First-principles data

crystal & space group & case & theory & result \\
\hline
tetragonal Co$_{2}$CrS$_{4}$ (cobalt chromium sulfide) & P$\bar{4}$2m, tetragonal & - & rVV10 & frequency of the lowest Γ-point optical mode (negative values denote imaginary frequencies) 115.3 1/cm \\
tetragonal Sr$_{3}$Al$_{2}$O$_{6}$ (strontium aluminum oxide) & I4/mmm, tetragonal & +1.6% (001) biaxial strain & DFT-PBEsol & frequency of the lowest Γ-point optical mode (negative values denote imaginary frequencies) 96.79 1/cm; average lattice thermal conductivity at room temperature 6.687 W/(m·K); lattice thermal conductivity perpendicular to the c axis at room temperature 7.327 W/(m·K); c-axis lattice thermal conductivity at room temperature 5.407 W/(m·K); lattice thermal conductivity (κ$_{xx}$ + κ$_{yy}$ + κ$_{zz}$)/3 at room temperature with one isotope per element 6.702 W/(m·K) \\
monoclinic Ga$_{2}$S$_{2}$Te & Cc, monoclinic & uniaxially strained by +3% along [100] & DFT-r2SCAN & frequency of the lowest Γ-point optical mode (negative values denote imaginary frequencies) 54.51 1/cm \\
TaNi5 & F-43m & -2.4% uniaxial strain along [111] & DFT-r2SCAN & frequency of the lowest Γ-point optical mode (negative values denote imaginary frequencies) 101.4 1/cm \\